Within transition-state theory on ωB97M-V//r²SCAN+rVV10, the reaction O-Mn(EtCp)* + N2H4 → O-Mn(NHNH2)* + EtCpH (co-reactant's ligand exchange; following O-H* + Mn(EtCp)2 → O-Mn(EtCp)* + EtCpH; the grafted Mn is bonded to one O and one OH of the surface) on α-cristobalite SiO2(101) surface with a single-silanol density of 4.9 nm⁻² (A = 1.63 nm² per surface cell) (remark: r2SCAN+rVV10 missed its lab check on barriers; the products lie above the transition state) is found to have a log10 k (s⁻¹) for barrier crossing from the adsorbed state, 300 °C of 2.2 and a log10 k (s⁻¹) for barrier crossing from the adsorbed state, 400 °C of 3.7. The reaction Ge-H* + ZnEt2 → Ge-ZnEt* + C2H6 (ligand exchange on a hydrogen-ended surface) on Ge(111):H with one H bonded to each outermost Ge (A = 1.25 nm² per surface cell) was studied in transition-state theory on rev-vdW-DF2//r²SCAN+rVV10 (remark: not checked against measurements), where its log10 k (s⁻¹) for barrier crossing from the adsorbed state, 300 °C equals 3.9 and its log10 k (s⁻¹) for barrier crossing from the adsorbed state, 400 °C equals 5.2. The reaction Si-H* + Al(iBu)3 → Si-Al(iBu)2* + isobutane (ligand exchange on a hydrogen-ended surface) on (2×1) dimer reconstruction of silicon (100) bearing one chemisorbed hydrogen atom on each dimer atom (in-plane supercell area of 1.18 nm²) was studied in transition-state theory on r²SCAN+rVV10 (remark: not checked against measurements; crowded by its periodic images), where its log10 k for the surface reaction of the adsorbed reactant (k in s⁻¹, 100 °C) equals 0.6, its log10 k for the surface reaction of the adsorbed reactant (k in s⁻¹, 200 °C) equals 3.2, its log10 k for the surface reaction of the adsorbed reactant (k in s⁻¹, 300 °C) equals 4.9 and its log10 k for the surface reaction of the adsorbed reactant (k in s⁻¹, 400 °C) equals 6.0.